{"compound": "K2NiF4-type distrontium ruthenate(001)", "system": "6.3 Å slab", "method": "vdW-DF-cx", "work function φ [eV]": 2.2}
{"compound": "MnIr4(001)", "space_group": "No. 87", "system": "7.6 Å slab", "method": "HSEsol", "remark": "not the ground state", "theoretical band gap [eV]": 0.0}
{"compound": "Co3Al4(0001)", "space_group": "No. 166", "system": "6.4 Å slab", "method": "DFT-PBEsol", "electronic DOS in a window of about ±0.2 eV centered on the Fermi energy [states/eV per atom]": 0.660}
{"compound": "Y4AlS6", "space_group": "C2", "method": "PET-MAD-S 1.6 (machine-learned potential)", "compression modulus [GPa]": 52}
{"compound": "CaHgO2", "space_group": "P63/mmc", "method": "DFT-r2SCAN", "theoretical band gap [eV]": 2.8}
{"compound": "Sc6PtTe2(10-10)", "space_group": "No. 189", "system": "20.1 Å slab", "method": "HSE12", "electronic DOS in a window of about ±0.2 eV centered on the Fermi energy [states/eV per atom]": 0.657}
{"compound": "Ti4Nb4Mo7Pb", "space_group": "Imma", "system": "far pair", "method": "r2SCAN+SOC", "electronic DOS in a window of about ±0.4 eV centered on the Fermi energy [states/eV per atom]": 0.938}
{"compound": "Y5P4S", "space_group": "No. 87", "method": "DFT-r2SCAN", "cell length a [Å]": 8.936, "lattice constant c [Å]": 5.650, "density [g/cm³]": 4.420, "⟨d_NN⟩ [Å]": 2.802, "minimum interatomic distance [Å]": 2.798}
{"compound": "In2Ga2NSb3", "space_group": "No. 5", "system": "point defect S_N, 1 out of 4", "method": "DFT-PBEsol", "substitution energy E_sub [eV]": -1.0}
{"compound": "Ba2SrWO6(010)", "space_group": "No. 12", "system": "12.0 Å slab", "method": "DFT (LDA)", "E_vac − E_CBM [eV]": 2.4}
{"compound": "NiC4N2H8O4", "space_group": "No. 12", "system": "atomically thin sheet, 2-layer slab", "method": "r2SCAN+rVV10", "E_vac − E_VBM [eV]": 5.3}
{"compound": "IrRhAl2(110)", "space_group": "No. 225", "system": "6.3 Å slab", "method": "DFT-PBEsol", "surface energy per unit area [J/m^2]": 2.2}